DFT results

| compound | symmetry | case | functional | remark | result |
|---|---|---|---|---|---|
| WPtNi2Al4 | #160 | - | EAM (force field) | - | second-order elastic constant C11 74.09 GPa; second-order elastic constant C12 104.5 GPa; second-order elastic constant C13 44.49 GPa; second-order elastic constant C33 147.3 GPa; second-order elastic constant C44 -11.42 GPa |
| CBrN | Pmmn | +0.8% biaxial strain in the (010) plane | rVV10 | - | average volume per atom 21.5 Å³ per atom |
| LiSeAsS | Cm | - | DFT (PBEsol) | - | formation energy -0.62 eV/atom |
| CaHF | Pmmn | - | r2SCAN meta-GGA | - | average volume per atom 13.4 Å³ per atom |
| Pt2PbSi2 | #194 | - | r2SCAN+SOC | - | electronic density of states near the Fermi level (within about 0.2 eV) 0.308 states/eV per atom |
| Ga2BN3 | Imm2 | at 10 GPa | DFT (PBEsol) | without LO-TO splitting | ω_max(Γ) 961 cm^-1 |
| InFeTa2O8 | Cm | - | N12 | doubtful: it includes the strain energy of another functional's geometry | formation energy -2.16 eV/atom |
| Cu4CdSn | #12 | - | PET-MAD-S 1.6 (machine-learned potential) | - | average volume per atom 14.7 Å³ per atom |